| Compound | Space group | Theory | Remark | K/G | Speed of longitudinal sound waves [km s⁻¹] | Sound velocity v<sub>T</sub> (shear mode) [km s⁻¹] | Average sound velocity [km s⁻¹] | T<sub>D</sub> [K] | Lower limit of lattice thermal conductivity [W/m·K] |
|---|---|---|---|---|---|---|---|---|---|
| Co2 In1 U2 | #127 | r2SCAN | metallic, and in good metals electrons carry most of the heat | 4.00 | 3.08 | 1.34 | 1.51 | 169 | 0.45 |